{"formula": "Na3Co2SbO6", "sg": "C2/m", "xc": "Boltzmann equation in r²SCAN+U", "remark": "without scattering by spins", "κ_lat anisotropy ratio (max/min) at 300 K from BTE calculations using r2SCAN with a Hubbard U correction": 1.61, "κ_lat along the lowest-conductivity axis (T = 300 K, BTE, r²SCAN+U) [W/m-K]": 5.42, "mean phonon thermal conductivity κph at 300 K calculated using r2SCAN with a Hubbard U correction [W/m-K]": 7.30}
{"formula": "LaNiCuGe2", "sg": "No. 129", "xc": "linear response in r²SCAN", "electron-phonon coupling constant": 0.32}